Simulation summary

We ran PBE0-D3(BJ)//ωB97X-D3(BJ) on the gas-phase dissociative electron attachment e⁻ + Sb(vinyl) → Sb⁻ + C2H3 (remark: not checked against measurements) and found that its thermochemical threshold Eth(0 K) is 1.46 eV. When the gas-phase dissociative electron attachment e⁻ + Zr(OMe)3(SMe) → Zr(OMe)3⁻ + SMe is calculated with r2SCAN-D4//ωB97X-D3(BJ) (remark: not checked against measurements), the thermochemical threshold Eth(0 K) is 3.38 eV. When the gas-phase dissociative ionization e⁻ + RuCpMe(CO)2 → RuCp(CO)2⁺ + CH3 + 2 e⁻ is calculated with B2GP-PLYP-D3(BJ)//ωB97X-D3(BJ) (remark: not checked against measurements), the thermochemical threshold Eth(0 K) is 9.31 eV. When the gas-phase dissociative ionization e⁻ + GaCl2(StBu) → GaCl(StBu)⁺ + Cl + 2 e⁻ is calculated with ωB97M-V//ωB97X-D3(BJ) (remark: not checked against measurements), the thermochemical threshold Eth(0 K) is 11.21 eV. We ran B2GP-PLYP-D3(BJ)//ωB97X-D3(BJ) on SiH2(SH)⁺ formation from gas-phase SiH3(SH) (e⁻ + SiH3(SH) → SiH2(SH)⁺ + H + 2e⁻) (remark: not checked against measurements) and found that its thermochemical threshold Eth(0 K) is 10.97 eV. We ran r2SCAN-D4//ωB97X-D3(BJ) on the gas-phase dissociative electron attachment e⁻ + AlH(SMe) → Al(SMe) + H⁻ (remark: not checked against measurements) and found that its thermochemical threshold Eth(0 K) is 1.36 eV. When the gas-phase dissociative ionization e⁻ + SiCl(NH2)3 → SiCl(NH2)2⁺ + NH2 + 2 e⁻ is calculated with B2GP-PLYP-D3(BJ)//ωB97X-D3(BJ) (remark: not checked against measurements), the thermochemical threshold Eth(0 K) is 10.84 eV. We ran PBE0-D3(BJ)//ωB97X-D3(BJ) on dissociative electron attachment to gas-phase IrF(NH2) yielding F⁻ and Ir(NH2) (remark: not checked against measurements; a ground state's spin is unsure) and found that its thermochemical threshold Eth(0 K) is 1.42 eV. We ran PBE0-D3(BJ)//ωB97X-D3(BJ) on the gas-phase dissociative electron attachment e⁻ + In(vinyl) → In⁻ + C2H3 (remark: not checked against measurements; an atom's spin-orbit lowering may be too small) and found that its thermochemical threshold Eth(0 K) is 2.12 eV. When the gas-phase dissociative ionization e⁻ + YH(vinyl)2 → Y(vinyl)2⁺ + H + 2 e⁻ is calculated with B2GP-PLYP-D3(BJ)//ωB97X-D3(BJ) (remark: not checked against measurements), the thermochemical threshold Eth(0 K) is 8.35 eV. We ran ωB97M-V//ωB97X-D3(BJ) on the gas-phase dissociative ionization e⁻ + HfCpH3 → HfH3 + Cp⁺ + 2 e⁻ (remark: not checked against measurements) and found that its thermochemical threshold Eth(0 K) is 13.31 eV. We ran PBE0-D3(BJ)//ωB97X-D3(BJ) on the dissociative (e,2e) ionization of gas-phase MoO(NH2) to NH2⁺ and neutral MoO (remark: not checked against measurements) and found that its thermochemical threshold Eth(0 K) is 15.00 eV. We ran ωB97M-V//ωB97X-D3(BJ) on the dissociative attachment process e + NbF4Cl → Cl + NbF4⁻ in the gas phase (remark: not checked against measurements) and found that its thermochemical threshold Eth(0 K) is 1.87 eV. We ran r2SCAN-D4//ωB97X-D3(BJ) on the gas-phase ion-pair formation e⁻ + AsCl2(OEt) → AsCl(OEt)⁺ + Cl⁻ + e⁻ (remark: not checked against measurements) and found that its thermochemical threshold Eth(0 K) is 7.46 eV. We ran PBE0-D3(BJ)//ωB97X-D3(BJ) on the gas-phase ion-pair formation e⁻ + Zr(MeCp)Me(OMe) → ZrMe(OMe)⁺ + MeCp⁻ + e⁻ (remark: not checked against measurements) and found that its thermochemical threshold Eth(0 K) is 8.84 eV. When HfCl⁺ formation from gas-phase HfHCl (e⁻ + HfHCl → HfCl⁺ + H + 2e⁻) is calculated with CCSD(T)//ωB97X-D3(BJ) (remark: not checked against measurements), the thermochemical threshold Eth(0 K) is 9.89 eV. We ran B2GP-PLYP-D3(BJ)//ωB97X-D3(BJ) on the gas-phase dissociative ionization e⁻ + Zr(CF3)(OMe)3 → Zr(CF3)(OMe)2⁺ (rearranged) + OCH3 + 2 e⁻ (remark: not checked against measurements) and found that its thermochemical threshold Eth(0 K) is 10.05 eV. We ran ωB97M-V//ωB97X-D3(BJ) on the gas-phase dissociative ionization e⁻ + Mo(allyl) → Mo + allyl⁺ + 2 e⁻ (remark: not checked against measurements) and found that its thermochemical threshold Eth(0 K) is 9.78 eV. When electron-impact ion-pair formation from gas-phase RuHF giving RuF⁺ and H⁻ is calculated with PBE0-D3(BJ)//ωB97X-D3(BJ) (remark: not checked against measurements; a ground state's spin is unsure), the thermochemical threshold Eth(0 K) is 10.30 eV. When the dissociative attachment process e + YCl3(NH3) → Cl + YCl2(NH3)⁻ in the gas phase is calculated with PBE0-D3(BJ)//ωB97X-D3(BJ) (remark: not checked against measurements), the thermochemical threshold Eth(0 K) is 4.77 eV. We ran PBE0-D3(BJ)//ωB97X-D3(BJ) on the gas-phase ion-pair formation e⁻ + MoF5(SMe) → MoF5⁻ + SMe⁺ + e⁻ (remark: not checked against measurements) and found that its thermochemical threshold Eth(0 K) is 7.27 eV. We ran B2GP-PLYP-D3(BJ)//ωB97X-D3(BJ) on the gas-phase dissociative ionization e⁻ + SiMeI3 → SiMeI2 + I⁺ + 2 e⁻ (remark: not checked against measurements) and found that its thermochemical threshold Eth(0 K) is 13.31 eV. When the gas-phase dissociative electron attachment e⁻ + MoFCl5 → MoFCl4 + Cl⁻ is calculated with ωB97M-V//ωB97X-D3(BJ) (remark: not checked against measurements; far from the other functionals), the thermochemical threshold Eth(0 K) is -2.60 eV. We ran ωB97M-V//ωB97X-D3(BJ) on CH2ICF2⁺ formation from gas-phase CF3CH2I (e⁻ + CF3CH2I → CH2ICF2⁺ + F + 2e⁻) (parent molecule: 1,1,1-trifluoro-2-iodoethane) and found that its thermochemical threshold Eth(0 K) is 12.90 eV. We ran PBE0-D3(BJ)//ωB97X-D3(BJ) on the gas-phase EI fragmentation pathway ICN + e⁻ → CN + I⁺ + 2e⁻ (parent molecule: cyanogen iodide) and found that its thermochemical threshold Eth(0 K) is 13.85 eV. We ran r2SCAN-D4//ωB97X-D3(BJ) on dissociative ionisation of gas-phase C2H2 by electron impact, giving CH⁺, neutral CH and 2 outgoing electrons (parent molecule: acetylene) and found that its thermochemical threshold Eth(0 K) is 20.95 eV. We ran PBE0-D3(BJ)//ωB97X-D3(BJ) on the dissociative attachment process e + RuI2 → I + RuI⁻ in the gas phase (remark: not checked against measurements) and found that its thermochemical threshold Eth(0 K) is 1.28 eV. We ran B2GP-PLYP-D3(BJ)//ωB97X-D3(BJ) on the gas-phase dissociative ionization e⁻ + In(EtCp)Me2 → InMe2⁺ + EtCp + 2 e⁻ (remark: not checked against measurements) and found that its thermochemical threshold Eth(0 K) is 8.46 eV. When the gas-phase dissociative ionization e⁻ + RuCpMe(CO)2 → RuMe(CO)2⁺ + Cp + 2 e⁻ is calculated with B2GP-PLYP-D3(BJ)//ωB97X-D3(BJ) (remark: not checked against measurements), the thermochemical threshold Eth(0 K) is 11.77 eV. We ran B2GP-PLYP-D3(BJ)//ωB97X-D3(BJ) on the gas-phase dissociative ionization e⁻ + GaHFCl → GaHCl⁺ + F + 2 e⁻ (remark: not checked against measurements) and found that its thermochemical threshold Eth(0 K) is 12.94 eV. When dissociative electron attachment to gas-phase SiBr2I yielding Br⁻ and SiBrI is calculated with CCSD(T)//ωB97X-D3(BJ) (remark: not checked against measurements), the thermochemical threshold Eth(0 K) is -1.10 eV. We ran B2GP-PLYP-D3(BJ)//ωB97X-D3(BJ) on the gas-phase dissociative ionization e⁻ + nBuOH → nBu⁺ (rearranged) + OH + 2 e⁻ (parent molecule: 1-butanol) (remark: this method's mean absolute error is over its lab check's limit) and found that its thermochemical threshold Eth(0 K) is 10.93 eV.